DFT results

Compound	Space group	Case	Theory	Remark	Result
clean Cu(111) surface	-	reaction C4H9S* → C4H8 + SH* at a full inhibitor layer of butanethiol (bound by BuSH → C4H9S* + ½ H2; 6.1 per nm²), 1.48 nm² cell	transition-state theory on optB88-vdW//r2SCAN+rVV10	r2SCAN+rVV10 missed its lab check on layers' densities and losses; a higher saddle may lie on the way; its electronic state is in doubt; with estimated vibrations	common logarithm of the net per-site reaction rate in s⁻¹ at 150 °C, competition from other reactions ignored -10.8; common logarithm of the net per-site reaction rate in s⁻¹ at 250 °C, competition from other reactions ignored -6.3; common logarithm of the net per-site reaction rate in s⁻¹ at 350 °C, competition from other reactions ignored -3.2; common logarithm of the net per-site reaction rate in s⁻¹ at 450 °C, competition from other reactions ignored -0.9
short-circuited VN(111)/HfO2(111)/VN(111) capacitor with a ferroelectric Pca2_1 film and V-terminated electrodes	-	6 cation planes thick, rock-salt VN strained to fit the film, abrupt single-domain model, polarization counted from cubic fluorite	r2SCAN+rVV10	not checked against measurements; the electrode is strained by up to 7.3%; an electrode reconstructed	fraction of the bulk out-of-plane polarization retained at the center of the film 104 %
reaction Al(N(CH3)2)(C2H5)2* → Al(N(CH3)2)(C2H5)* + C2H5* on Al-terminated Al3Ti(110)	-	-	optB88-vdW//rev-vdW-DF2	the same calculation in rev-vdW-DF2 missed its lab check; the saddle is mainly another motion than the bond's breaking	activation energy from the adsorbed reactant 0.21 eV; transition-state energy relative to the gas-phase reactant -1.69 eV
substrate-free 1L 2H-WSe2 with one W adatom	-	-	rev-vdW-DF2	-	stable defect charge q (EF = midgap) 0.00 e
the aqueous cleavage of the Si-N bond of Si(NHSiH3)F2-NHSiH3 (a cluster model of silicon nitride) by water	-	3 further explicit waters, in pure water, associative path	PBE0-D3(BJ)/SMD//B3LYP-D4	this method missed its lab check	Gibbs energy change ΔG for forming the prereaction complex from the separated reactants at 25 °C 15.5 kJ/mol; free energy of the Si–O bond-forming transition state TS1 relative to the isolated reactants at 25 °C 37.9 kJ/mol; Gibbs free energy of the first intermediate (adduct) relative to the separated reactants at 25 °C 22.0 kJ/mol; ΔG of the second intermediate vs. separated reactants (adduct, 25 °C) 30.9 kJ/mol; relative Gibbs energy of intermediate 3 (adduct, 25 °C, separated reactants = 0) 1.0 kJ/mol; free energy of the Si–N bond-breaking transition state TS4 relative to the isolated reactants at 25 °C 11.2 kJ/mol
OH-covered 4H-SiC (0001) face (one OH per topmost silicon atom)	-	C atom (bonded to 3 H and C; one of 3 alike) of intact adsorbed AlEt3, coverage 1.02 per nm²	HSE06 ΔSCF on r2SCAN+rVV10 geometries	not checked against measurements; an idealized termination	C 1s XPS chemical shift vs. C bonded to 3 H and one C in gaseous triethylaluminium -1.66 eV
dissociative electron attachment to gas-phase Al(O2CH) giving Al⁻ + O2CH	-	-	ωB97M-V//ωB97X-D3(BJ)	not checked against measurements	0 K thermochemical threshold energy 5.20 eV
bare Si(100) slab with p(2×2) dimer buckling	-	F atom (bonded to C; one of 3 alike) of intact adsorbed CF3COOH, coverage 0.85 per nm²	PBEsol ΔSCF on r2SCAN+rVV10 geometries	at best metastable, as a reacted form is lower	EB(F 1s) (adsorbate-free surface E_vac = 0, calibrated to one experimental line) 692.70 eV
H-covered Si(001)-2×1, with its top three layers of Ge	-	reaction H* + H* → H2(g) (recombinative desorption; both atoms leave one Ge atom) with both atoms from the first of two neighbouring top atoms that aren't dimerised (GeH-H and GeH-H), 2.36 nm² cell	HSE06-D3(BJ)//r2SCAN+rVV10	not checked against measurements	reaction energy with products at infinite separation 0.88 eV; reaction energy ΔE before by-product desorption, products adsorbed 1.03 eV
O-deficient site (V_O) with 2 H added, close to the a-Al2O3/a-SiO2 interface	-	1.2 Å into the amorphous Al2O3 from interface 1	HSE06 hybrid DFT	one site in one model; shallow levels aren't counted; the passivant doesn't stay bonded at the defect; a nearby site is lower; a lower state of another sort isn't counted; includes a wider rearrangement of the stack	stable charge state at the a-Al2O3 VBM 4 e; q at EF = E_CBM of amorphous Al2O3 0.00 e
reaction of Al(CH3)2Cl with CH3OH to form Al(CH3O)(CH3)Cl and CH4 in the gas phase	-	-	CCSD(T)//ωB97X-D3(BJ)	the same calculation in ωB97M-V missed its lab check on activation energies	enthalpic barrier at 298 K from infinitely separated reactants along the singlet reaction path -20.5 kJ/mol
exchange reaction Al(CH3)2Cl(g) + AlI3(g) → Al(CH3)2I(g) + AlClI2(g)	-	-	CCSD(T)//ωB97X-D3(BJ)	not checked against measurements	enthalpy change of the reaction at 298 K 2.7 kJ/mol
monoclinic ZnGaInO4	P2/m, No. 10	H interstitial next to a native O interstitial (H_i–O_i), Ga and Zn ordered in rows, charge 0, spin 1/2, about C1 symmetry, nucleus: O with 1 H at 0.97 Å, 1 Ga at 1.86 Å and 2 Zn at 1.97 to 2.20 Å, part of the defect, 2.23 Å from the atom with the most spin	PBEsol on HSE06 geometries	this charge is never the stable one	¹⁷O A_iso -28.6 MHz; oxygen-17 anisotropic hyperfine constant b, defined by A∥ = a + 2b -27.7 MHz; oxygen-17 quadrupole coupling constant (QCC) -4.30 MHz; site spin magnetisation (Voronoi-cell integration) 0.150 electrons
H at the Σ5 [001] symmetric tilt grain boundary with (310) boundary plane in fcc Rh	-	interstitial, 1.09 solute atoms per nm²	PBEsol + Landauer transport	the same calculation in r2SCAN missed its lab check on pure metals' clean boundaries; may not be converged	RA_doped − RA_clean 0.002 fΩ m²; RA product 0.545 fΩ m²; R̄ 56.2 %; Landauer conductance per unit cross-sectional area 1.031 ×10¹⁵ S/m²
dissociative electron capture by gaseous SbHBr to give SbBr + H⁻	-	-	B2GP-PLYP-D3(BJ)//ωB97X-D3(BJ)	not checked against measurements	0 K thermochemical threshold energy 1.90 eV
dissociation of Mo(NH2)I* into MoI* and NH2* on Mo/N-terminated β-Mo2N(001)	-	-	harmonic transition-state theory on rev-vdW-DF2	this method missed its lab check on barriers; the program warned about an electronic state	log10 of the forward rate constant in s⁻¹ at 200 °C 1.0; log10 of the forward rate constant in s⁻¹ at 300 °C 3.1; log10 of the forward rate constant in s⁻¹ at 400 °C 4.6
the gas-phase dissociative ionization e⁻ + CaCl2 → CaCl⁺ + Cl + 2 e⁻	-	-	r2SCAN-D4//ωB97X-D3(BJ)	not checked against measurements	0 K thermochemical threshold energy 10.85 eV
an extra Cu atom in amorphous MgAl2O4	-	charge +2, Fermi level at mid-gap, mean over cells' lowest sites	PBEsol on r2SCAN geometries	not checked against measurements; a learned potential made the glass	dissolution energy relative to bulk Cu 2.62 eV; E_sol (ref. free Cu atom) -1.45 eV
one cesium atom on an unsupported 1H-phase WS2 monolayer with one sulfur vacancy on the upper side	-	where it lands from above, in a periodic sheet of 80 atoms	HSE06+rVV10 on r2SCAN+rVV10 geometries	-	HOMO level, with the atom-side vacuum level as zero -4.32 eV; E_LUMO vs. vacuum level on the side with the atom -3.27 eV
AlH2Cl* → AlH2* + Cl* on Al/Sc-terminated Al3Sc(111)	-	-	harmonic transition-state theory on rev-vdW-DF2	this method missed its lab check on barriers; the saddle has no imaginary mode on a rigid slab	log10 of the forward rate constant in s⁻¹ at 200 °C 12.1; log10 of the forward rate constant in s⁻¹ at 300 °C 12.2; log10 of the forward rate constant in s⁻¹ at 400 °C 12.3; log10 of the reverse rate constant in s⁻¹ at 300 °C, per site at unit coverages 9.1; reactive sticking coefficient at 300 °C (log10) 0.0
a-GaZnO (Ga:Zn = 1:5)	-	Zn atom (neighbours O at 1.91, 1.94, 2.21 and 2.21 Å; nearest metal Zn at 2.81 Å; 2.09 Å from the defect) at an O vacancy (charge +1; the missing O was bonded to 4 Zn; nearest metals Zn at 2.0 Å, Zn at 2.0 Å, Zn at 2.1 Å, Zn at 2.2 Å and Zn at 2.8 Å)	r2SCAN meta-GGA	not checked against measurements; a learned potential made the glass; it may ionize in a larger cell; the isotropic part lacks core polarization; this form is never the stable one in HSE06	isotropic ⁶⁷Zn hyperfine coupling constant 100 MHz; ⁶⁷Zn hyperfine principal value (smallest in magnitude) 93.0 MHz; intermediate-magnitude principal value of the ⁶⁷Zn hyperfine tensor 98.0 MHz; largest-magnitude principal value of the ⁶⁷Zn hyperfine tensor 108 MHz
O-deficient site (V_O) with 2 H added, close to the a-Al2O3/a-InGaZn4O7 interface	-	1.9 Å into the amorphous Al2O3 from interface 1	HSE06 hybrid DFT	one site in one model; shallow levels aren't counted; the passivant doesn't stay bonded at the defect; its depth differs with its charge	stable charge state at the a-InGaZn4O7 VBM 4 e; q at EF = E_CBM of amorphous InGaZn4O7 2 e
amorphous InGaZnO_x (In/Ga/Zn molar ratio 2/1/2)	-	O atom (neighbours Ga at 1.87 Å (which has 4 O), Zn at 2.10 Å (4 O), In at 2.26 Å (5 O), In at 2.30 Å (4 O); 2.08 Å from the defect) at an O vacancy (charge +1; the missing O was bonded to 2 In and 1 Ga; nearest metals In at 1.7 Å, In at 2.1 Å, Ga at 2.1 Å, Ga at 3.2 Å and Zn at 3.4 Å)	LAK on r2SCAN geometries	a learned potential made the glass; it may ionize in a larger cell; this form is never the stable one in HSE06	s-channel spin population in the atom's projector augmented-wave sphere 0.007 electrons; p-projected spin density integrated over the atomic PAW sphere 0.059 electrons
clean Ru(0001) surface	-	(benzene)(1,3-cyclohexadiene)ruthenium adsorbed on a full inhibitor layer of bis(dimethylamino)dimethylsilane (bound by SiMe2(NMe2)2 → SiC6H17N2* + ½ H2; 1.9 per nm²), less one molecule per cell,, 1.57 nm² cell, gas at 10 Pa	transition-state theory on rev-vdW-DF2//r2SCAN+rVV10	not checked against measurements; with estimated vibrations	log10 of the equilibrium fractional coverage of the molecular (non-dissociated) precursor state at 250 °C, ignoring its reactions 0.0